First-principles data

| Compound | Space group | Case | Method | Remark | Result | observed |
|---|---|---|---|---|---|---|
| PtPd$_5$As | P4/mmm, #123 | - | DFT (r2SCAN) | - | electronic density of states near the Fermi level (within about 0.2 eV) 0.590 states/eV per atom | - |
| YZrSn$_4$ | F$\bar{4}$3m, #216 | - | rSCAN | - | electronic density of states near the Fermi level (within about 0.2 eV) 1.027 states/eV per atom | - |
| CaAuAg | Imma, #74 | - | DFT (LDA) | - | electronic density of states near the Fermi level (within about 0.2 eV) 0.599 states/eV per atom | - |
| KO$_8$ | F222, #22 | - | DFT (LDA) | - | electronic density of states near the Fermi level (within about 0.2 eV) 0.297 states/eV per atom | - |
| CuIr$_3$ | Cmmm, #65 | - | DFT (LDA) | - | electronic density of states near the Fermi level (within about 0.2 eV) 1.530 states/eV per atom; mean Fermi velocity ⟨v$_F$⟩ 3.172 10⁵ m/s | - |
| BaLaTe$_2$ | R$\bar{3}$m, #166 | - | hybrid DFT (HSE06) | - | electronic density of states near the Fermi level (within about 0.2 eV) 0.419 states/eV per atom; mean Fermi velocity ⟨v$_F$⟩ 6.122 10⁵ m/s; G$_{VRH}$ 23.49 GPa; isotropic Young's modulus in the Voigt–Reuss–Hill (VRH) scheme 59.65 GPa; C11 72.47 GPa; C12 21.51 GPa | - |
| Rh$_2$CoAl$_3$ | P$\bar{3}$m1, #164 | - | DFT-PBEsol | - | electronic density of states near the Fermi level (within about 0.2 eV) 0.367 states/eV per atom; G$_{VRH}$ 107.6 GPa; isotropic Young's modulus in the Voigt–Reuss–Hill (VRH) scheme 274.8 GPa; C11 358.1 GPa; C12 132.9 GPa; C13 123.1 GPa | - |
| CuO$_2$F$_6$ | P$\bar{1}$, #2 | pressurized to 1 GPa | rVV10 | - | electronic density of states near the Fermi level (within about 0.2 eV) 0.384 states/eV per atom; spin polarisation in the vicinity of the Fermi level 63.33 %; largest local spin magnetic moment μ$_{spin}$ 0.215 μB | - |
| L12-ordered AgCu$_3$ | - | - | DFT (r2SCAN) | doubtful | electronic density of states near the Fermi level (within about 0.2 eV) 0.326 states/eV per atom; mean Fermi velocity ⟨v$_F$⟩ 9.343 10⁵ m/s | - |
| TaSc$_2$Ru$_3$ | P4/mmm, #123 | - | vdW-DF3-opt1 | - | electronic density of states near the Fermi level (within about 0.2 eV) 0.297 states/eV per atom | - |
| TiReS2Te2 | P3m1 | - | DFT (LDA) | - | electronic density of states near the Fermi level (within about 0.2 eV) 0.805 states/eV per atom | - |
| Zr$_2$Nb$_2$CN | P3m1, #156 | fixed Ta$_2$Nb$_2$CN cell | BEEF-vdW | - | electronic density of states near the Fermi level (within about 0.2 eV) 0.588 states/eV per atom | - |
| Sc$_3$Ir$_2$Sn$_3$ | P$\bar{6}$2m, #189 | - | MS2 | - | electronic density of states near the Fermi level (within about 0.2 eV) 0.351 states/eV per atom | - |
| Ca$_4$Pt$_2$FeNiN$_2$ | I4/mmm, #139 | (001) plane strained biaxially by -1.6% | r2SCAN+rVV10 | - | electronic density of states near the Fermi level (within about 0.2 eV) 0.355 states/eV per atom; spin polarisation in the vicinity of the Fermi level 34.18 %; largest local spin magnetic moment μ$_{spin}$ 2.478 μB | - |
| D022 VPt$_3$ | - | uniaxially strained by +1.5% along [110], zero transverse strain | WC | - | electronic density of states near the Fermi level (within about 0.2 eV) 0.952 states/eV per atom; mean Fermi velocity ⟨v$_F$⟩ 3.002 10⁵ m/s; spin polarisation in the vicinity of the Fermi level 30.93 %; largest local spin magnetic moment μ$_{spin}$ 0.609 μB | unstrained VPt3 (phase not stated): ordered moment = 1 μB (for V, 1.7 K, atomically ordered) |
| HfZr$_4$ | Immm, #71 | - | DFT (r2SCAN) | - | electronic density of states near the Fermi level (within about 0.2 eV) 0.810 states/eV per atom | - |